AlMnSi (Pnma, no. 62) by r²SCAN+SOC (remark: The undoped crystal's own electrons and holes change the coefficient by 10 μV/K or more up to 10¹⁸ per cm³ at 600 K and up to 10¹⁹ at 900 K, and the second set's often at heavier doping and lower temperature too. Those values, of which some even have their sign reversed, hang on the gap, and on giving electrons and holes the same relaxation time) -> undoped Seebeck coefficient α at 600 K (scattering rate ∝ DOS) 209 μV/K, undoped Seebeck coefficient α at 900 K (scattering rate ∝ DOS) 112 μV/K
ClPrTe (P4/nmm, no. 129) by r²SCAN+SOC (remark: The undoped crystal's own electrons and holes change the coefficient by 10 μV/K or more up to 10¹⁸ per cm³ at 600 K and up to 10¹⁹ at 900 K, and the second set's often at heavier doping and lower temperature too. Those values hang on the gap, and on giving electrons and holes the same relaxation time. r2SCAN usually makes a gap too narrow. In the DFT code and without spin-orbit coupling, HSE06 gives these bands a gap of 1.01 eV) -> undoped Seebeck coefficient α at 300 K (scattering rate ∝ DOS) -87 μV/K, undoped Seebeck coefficient α at 600 K (scattering rate ∝ DOS) -164 μV/K, undoped Seebeck coefficient α at 900 K (scattering rate ∝ DOS) -180 μV/K
Ca4Cu3P5Zn2 (P6_3/mmc, no. 194) by r²SCAN+SOC (remark: The undoped crystal's own electrons and holes change the coefficient by 10 μV/K or more up to 10¹⁹ per cm³ at 300 K, up to 10¹⁹ at 600 K and up to 10²⁰ at 900 K, and the second set's often at heavier doping and lower temperature too. Those values hang on the gap, and on giving electrons and holes the same relaxation time. r2SCAN usually makes a gap too narrow. HSE06 gives these bands a gap of 0.59 eV) -> undoped Seebeck coefficient α at 300 K (scattering rate ∝ DOS) 208 μV/K, undoped Seebeck coefficient α at 600 K (scattering rate ∝ DOS) 163 μV/K, undoped Seebeck coefficient α at 900 K (scattering rate ∝ DOS) 128 μV/K
Ag2HgS3SnTe (Cm, no. 8) by r²SCAN+SOC (remark: The undoped crystal's own electrons and holes change the coefficient by 10 μV/K or more up to 10¹⁹ per cm³ at 300 K, up to 10²⁰ at 600 K and up to 10²⁰ at 900 K, and the second set's often at heavier doping and lower temperature too. Those values, of which some even have their sign reversed, hang on the gap, and on giving electrons and holes the same relaxation time. r2SCAN usually makes a gap too narrow. HSE06 gives these bands a gap of 0.66 eV) -> undoped Seebeck coefficient α at 300 K (scattering rate ∝ DOS) -192 μV/K, undoped Seebeck coefficient α at 600 K (scattering rate ∝ DOS) -95 μV/K, undoped Seebeck coefficient α at 900 K (scattering rate ∝ DOS) -71 μV/K
β-As2BaZn2 (I4/mmm, no. 139) by HSE06+SOC -> undoped Seebeck coefficient α at 300 K (scattering rate ∝ DOS) -24 μV/K, undoped Seebeck coefficient α at 600 K (scattering rate ∝ DOS) -87 μV/K, undoped Seebeck coefficient α at 900 K (scattering rate ∝ DOS) -109 μV/K
cesium bismuthide (Cs3Bi) (Fm-3m, no. 225) by r²SCAN+SOC (remark: The undoped crystal's own electrons and holes change the coefficient by 10 μV/K or more up to 10¹⁸ per cm³ at 600 K and up to 10¹⁹ at 900 K, and the second set's often at heavier doping and lower temperature too. Those values, of which some even have their sign reversed, hang on the gap, and on giving electrons and holes the same relaxation time. r2SCAN usually makes a gap too narrow. HSE06 gives these bands a gap of 0.54 eV) -> undoped Seebeck coefficient α at 600 K (scattering rate ∝ DOS) -489 μV/K, undoped Seebeck coefficient α at 900 K (scattering rate ∝ DOS) -317 μV/K
C2Cs2Pd (P-3m1, no. 164) by r²SCAN+SOC -> undoped Seebeck coefficient α at 900 K (scattering rate ∝ DOS) -550 μV/K
As2BaSrZn (Cmc2_1, no. 36) by r²SCAN+SOC (remark: The undoped crystal's own electrons and holes change the coefficient by 10 μV/K or more up to 10¹⁸ per cm³ at 900 K, and the second set's often at heavier doping and lower temperature too. Those values hang on the gap, and on giving electrons and holes the same relaxation time. r2SCAN usually makes a gap too narrow. HSE06 gives these bands a gap of 1.08 eV) -> undoped Seebeck coefficient α at 600 K (scattering rate ∝ DOS) -257 μV/K, undoped Seebeck coefficient α at 900 K (scattering rate ∝ DOS) -233 μV/K
GST124 (GeSb2Te4) (R3m, no. 160) by HSE06+SOC -> undoped Seebeck coefficient α at 300 K (scattering rate ∝ DOS) -2 μV/K, undoped Seebeck coefficient α at 600 K (scattering rate ∝ DOS) -21 μV/K, undoped Seebeck coefficient α at 900 K (scattering rate ∝ DOS) -16 μV/K
Co2Sb2ScTa (Pmn2_1, no. 31) by HSE06+SOC -> undoped Seebeck coefficient α at 600 K (scattering rate ∝ DOS) 424 μV/K, undoped Seebeck coefficient α at 900 K (scattering rate ∝ DOS) 201 μV/K
CrB-type tantalum monoboride by HSE06+SOC -> undoped Seebeck coefficient α at 300 K (scattering rate ∝ DOS) -3 μV/K, undoped Seebeck coefficient α at 600 K (scattering rate ∝ DOS) 0 μV/K, undoped Seebeck coefficient α at 900 K (scattering rate ∝ DOS) 0 μV/K
indium(III) selenide (In2Se3) (Cc, no. 9) by HSE06+SOC -> undoped Seebeck coefficient α at 900 K (scattering rate ∝ DOS) -796 μV/K
scandium(III) sulfide (Sc2S3) (Fddd, no. 70) by HSE06+SOC -> undoped Seebeck coefficient α at 900 K (scattering rate ∝ DOS) -377 μV/K
Ag3NbSe2S2 (Cmm2) by r²SCAN+SOC -> undoped Seebeck coefficient α at 900 K (scattering rate ∝ DOS) 697 μV/K
chalcopyrite InGaP2 (I-42d) by r²SCAN+SOC -> undoped Seebeck coefficient α at 900 K (scattering rate ∝ DOS) -861 μV/K
P2SrZn2 (P-3m1, no. 164) by r²SCAN+SOC (remark: The undoped crystal's own electrons and holes change the coefficient by 10 μV/K or more up to 10¹⁸ per cm³ at 900 K, and the second set's often at heavier doping and lower temperature too. Those values hang on the gap, and on giving electrons and holes the same relaxation time. r2SCAN usually makes a gap too narrow. HSE06 gives these bands a gap of 1.45 eV) -> undoped Seebeck coefficient α at 600 K (scattering rate ∝ DOS) 279 μV/K, undoped Seebeck coefficient α at 900 K (scattering rate ∝ DOS) 152 μV/K